* Co2Al3 [R-3m]: EAM (force field) (remark: doubtful: it relaxed to a cell whose proportions differ from the given one's by over 8%) C44 40.94 GPa, νH 0.296, isotropic aggregate VP 5.684 km s⁻¹, aggregate shear-wave velocity VS 3.060 km s⁻¹, ΘD (elastic) 419.6 K
* B3NPAs [P3m1]: PET-OMat-S (machine-learned potential) C44 128.7 GPa